Computed values

compound	case	method	remark	ionization potential [eV]
Pb2NBr	sheet	DFT (PBEsol)	-	5.74
WMoS2Se2	sheet	hybrid DFT (HSE06)	-	5.88
In4Se3S	sheet	DFT (PBE)	doubtful	6.05
CoBr2	sheet	DFT (r2SCAN)	-	6.72